DFT results

## (0001) surface of β-Si3N4 with NH2 and NH coverages of 6.0 and 6.0 nm⁻², surface N atom (bonded to H and Si, and to Si of the adsorbate; donating an H bond to N; 0.1 Å below the adsorbate-free surface's top heavy atom) beside the adsorbed product of the step N-H* + SiCl4 → N-SiCl3* + HCl, adsorbate coverage of 0.67 per nm²
HSE06 ΔSCF on r²SCAN+rVV10 geometries results
remark: its lab check passed, but had no case like this; the product may have lower forms
N 1s XPS binding energy referred to the vacuum level of the surface before adsorption and calibrated to a single measured peak: 401.70 eV
binding energy offset of the nitrogen 1s photoemission peak from the substrate's own peak: 1.27 eV

## hydroxylated α-cristobalite SiO2(101) (single silanols, 4.9 OH/nm²), N atom (in C4H13N2Sn; bonded to 2 C and Sn; accepting an H bond from O; one of 2 alike) of the adsorbed product of the step O-Sn(NMe2)3* → O-SnH(NMe2)2* + MeN=CH2 (earlier: Sn(NMe2)4 binds at O-H and loses NMe2 as HNMe2), adsorbate coverage of 0.61 per nm²
HSE06 ΔSCF on r²SCAN+rVV10 geometries results
remark: its lab check passed, but had no case like this; the product may have lower forms
N 1s XPS binding energy referred to the vacuum level of the surface before adsorption and calibrated to a single measured peak: 404.58 eV

## Si(100)-(2×1) with one NH2 and one H coadsorbed on each dimer in a non-alternating arrangement along the row, surface N atom (bonded to 2 H and Si; level with the surface's top heavy atom; one of 4 alike)
r²SCAN ΔSCF on r²SCAN+rVV10 geometries results
binding energy E_b of the nitrogen 1s level with respect to the vacuum level on a scale anchored to one measured peak: 402.50 eV

## m-HfO2(001) between two TaN(001) contacts, N atom (bonded to 1 Hf at 2.20 Å and 5 Ta at 2.25 to 2.40 Å; in the electrode's outer plane) in a stack
r²SCAN ΔSCF results
remark: atoms' shifts narrowly missed their lab check; one small model of the interface; the stack has a lower, rebuilt form
N 1s core-level binding energy referenced to E_F and calibrated against one experimental peak: 397.96 eV
shift in N 1s binding energy from its average over the electrode's interior nitrogen atoms: 0.26 eV